Simulation summary

## Sc5InN6 (P-3m1)
LDA results
unit-cell edge length a: 3.161 Å
lattice constant c: 15.37 Å
volumetric mass density: 5.288 g/cm^3
⟨d$_{NN}$⟩: 2.221 Å

## ScAlO3 (R32), +1% uniaxial strain along [0001]
PBEsol results
unit-cell edge length a: 5.057 Å
lattice constant c: 13.70 Å
volumetric mass density: 3.938 g/cm^3
⟨d$_{NN}$⟩: 1.959 Å
distance from oxygen to the closest atom in its first coordination shell: 1.912 Å
d$_{max}$ from O to its first coordination shell: 2.014 Å
measured: unstrained ScAlO3 (perovskite, Pnma): density = 4.28 g/cm³

## HfSnSe$_{4}$ (hafnium tin selenide) (P4/mmm), 2 GPa
r2SCAN results
unit-cell edge length a: 4.597 Å
lattice constant c: 6.814 Å
volumetric mass density: 7.071 g/cm^3
⟨d$_{NN}$⟩: 2.807 Å
distance from tin to the closest atom in its first coordination shell: 2.948 Å
d$_{max}$ from Sn to its first coordination shell: 2.948 Å

## Mn$_{2}$GaSi (manganese gallium silicide) (Pmn2$_{1}$), FM
PBE results
unit-cell edge length a: 3.853 Å
lattice parameter b: 5.675 Å
lattice constant c: 4.811 Å
volumetric mass density: 6.557 g/cm^3
⟨d$_{NN}$⟩: 2.422 Å